Mg in place of Ga at the interface of NiAl(001) on GaAs(001) (1.56×10¹⁴ per cm²) was studied in r2SCAN (remark: a lone dopant may differ; an idealized interface; this method failed its lab check on Si and Ge), where its energy relative to the main interface site (in place of Ga, in the interior of GaAs) equals 0.95 eV, its energy relative to the main interface site (in place of Ga, in the sixth atomic layer of GaAs) equals 0.81 eV, its energy relative to the main interface site (in place of Ga, in the fourth atomic layer of GaAs) equals 0.67 eV and its energy relative to the main interface site (in place of Ga, in the second atomic layer of GaAs) equals 0.00 eV.
a film of Cu (001) on MoC (10−10) was studied in r2SCAN+rVV10, where its work of separation equals 3.64 J/m², its work of adhesion (at most twice the metal's surface energy) equals 3.64 J/m², its contact angle equals 37 degrees and its spacing equals 1.61 Å.
RbGeI3 (110) with an ErSb (100) overlayer was studied in r2SCAN+rVV10, where its shortest distance across equals 2.76 Å and its interface dipole equals -0.33 eV.
Within r2SCAN+rVV10 with HSE06 band edges, the Nb3Te (111)/Cu2MgSiS4 (010) interface (remark: this method failed a lab check: a barrier's change between two metals on one substrate) is found to have an electron barrier of 1.45 eV and a hole barrier of 1.66 eV.
H-terminated diamond (110) contacted by CaSi was studied in r2SCAN, where its interface energy equals -0.24 J/m².
a film of Al3Sc (111) on ReB2 (10−10) was studied in r2SCAN+rVV10 (remark: this method failed its lab check), where its work of separation equals 4.24 J/m², its work of adhesion (at most twice the metal's surface energy) equals 3.00 J/m² and its contact angle equals 0 degrees.
Within r2SCAN, C substituting for Si at the type-B CoSi2(111)/Si(111) interface (1.95×10¹⁴ per cm²) (remark: another sort of site lies lower; a nearly equal site gives another shift; the contact is strongly strained; a lone dopant may differ; an idealized interface; this method failed its lab check) is found to have an energy relative to the main interface site (in place of Si, in the interior of CoSi2) of 1.60 eV.
Within r2SCAN+rVV10 with HSE06 band edges, a film of Pt (001) on Li-terminated LiAlO2 (101) is found to have an electron barrier of 3.26 eV.